PBE gives trigonal ordered Cd0.25Mg0.75O (P3m1, No. 156) (+5.4% shear strain between [0001] and [11-20]) a mean nearest-neighbour (NN) spacing of 2.011 Å, a minimum distance from Mg to its nearest neighbors of 1.983 Å and a longest Mg–X distance (X = first-shell neighbor) of 2.033 Å.

PBE gives YIr2Si2 (I4/mmm) a N(E) within ~0.2 eV of EF of 0.341 states/eV per atom.

PBE predicts that Ca4Ni4Ge3 (Cmcm) has a V/N of 19.6 Å³ per atom.

PBEsol predicts that orthorhombic Co-Pt-Ni compound CoPtNi (Imm2, No. 44) (+1.5% uniaxial strain along [100], other dimensions held) has a mean nearest-neighbour (NN) spacing of 2.542 Å, a minimum distance from Ni to its nearest neighbors of 2.541 Å and a longest Ni–X distance (X = first-shell neighbor) of 2.661 Å.

LDA predicts that half-Heusler CoMnSb (F-43m, No. 216) has a N(E) within ~0.2 eV of EF of 0.503 states/eV per atom, an average vF of 3.878 10⁵ m/s, a spin polarisation near the Fermi level of 99.93 % and a largest single-site spin moment (m_max) of 2.783 μ_B.

WC predicts that BaSnZr2O6 (Pmm2) has a me* of 0.73 m₀.

PBEsol predicts that trigonal PbTaCSn (P3m1, No. 156) has a V/N of 21.2 Å³ per atom.

LDA predicts that monoclinic ordered PbSe0.125Te0.875 (C2/m, No. 12) (+1.6% uniaxial strain along [010], other dimensions held) has a directionally averaged hole effective mass (harmonic mean) of 0.080 m₀, a strain energy of 2.191 meV per atom and a σ_uniaxial (tensile > 0) of 1.376 GPa.

rSCAN gives FeSi-type PtAl (at 12 GPa) a V/N of 13.8 Å³ per atom.

PBE gives an ultrathin sheet of In2TaNbP4Cl4 (remark: doubtful) a conduction band minimum below the vacuum level of 5.71 eV.

r2SCAN gives orthorhombic lithium silver fluoride (Li2AgF4) (Cmmm, No. 65) (remark: doubtful: the average over energy may be far from the value at the Fermi level itself, and can even change the other way) a N(E) within ~0.2 eV of EF of 0.669 states/eV per atom.

GFN1-xTB (tight binding) predicts that rhombohedral ordered Ga0.8Al0.2P (R3m, No. 160) has a V/N of 22.3 Å³ per atom.

PBEsol predicts that orthorhombic InB2N3 (Cmc2_1, No. 36) has an elastic-constant Debye temperature TD of 827.0 K.

LDA gives monoclinic Cd3ZnSe2Te2 (Cm, No. 8) (-3% uniaxial strain along [001]) a directionally averaged hole effective mass (harmonic mean) of 0.137 m₀, a strain energy of 3.951 meV per atom and a σ_uniaxial (tensile > 0) of -1.421 GPa.

SevenNet-0 (machine-learned potential) predicts that monoclinic Ga3AlAs2Bi2 (Cm, No. 8) (remark: without LO-TO splitting) has a top zone-centre optical mode of 313 1/cm.

PBEsol predicts that cubic cesium antimonide (Fm-3m, No. 225) (-1.2% uniaxial strain along [110]) (remark: doubtful) has a directionally averaged hole effective mass (harmonic mean) of 0.616 m₀.

PBEsol predicts that hexagonal Nb4P2O (P-6m2, No. 187) (at 8 GPa) has a V/N of 14.8 Å³ per atom.

PBEsol gives orthorhombic Fe-Co-Ni compound FeCoNi (Imm2, No. 44) (+0.5% uniaxial strain along [010]) a N(E) within ~0.2 eV of EF of 1.121 states/eV per atom, an average vF of 2.492 10⁵ m/s, a spin polarisation near the Fermi level of -66.23 %, a largest single-site spin moment (m_max) of 2.510 μ_B, a strain energy of 0.135 meV per atom and a σ_uniaxial (tensile > 0) of 0.769 GPa.

PBEsol gives tetragonal Zn3SSe2 (I-4m2, No. 119) (-3% uniaxial strain along [001]) a V/N of 21.1 Å³ per atom.

r2SCAN gives Bi2TaSbO8 (Pmmm) a V/N of 14.2 Å³ per atom.

PBE predicts that orthorhombic tungsten chromium oxide (WCr3O8) (Cmmm, No. 65) has a N(E) within ~0.4 eV of EF of 0.244 states/eV per atom, a spin polarisation near the Fermi level of 81.72 % and a largest single-site spin moment (m_max) of 2.698 μ_B.

HSE06@PBE predicts that rhombohedral ordered CdS0.5Se0.5 (R3m, No. 160) has a calculated energy gap of 1.52 eV.

PET-MAD-S 1.6+D3(BJ) (machine-learned potential) predicts that hexagonal ordered GaSe0.5S0.5 (P-6m2, No. 187) has a GH of 21.42 GPa, a VRH-averaged elastic modulus E of 53.61 GPa, an elastic constant C11 of 109.1 GPa, an elastic constant C12 of 30.87 GPa, an elastic constant C13 of 10.32 GPa and an elastic constant C33 of 42.75 GPa.

PBE+U predicts that Cr2V3O9 (Cc) has an E_f of -2.19 eV/atom.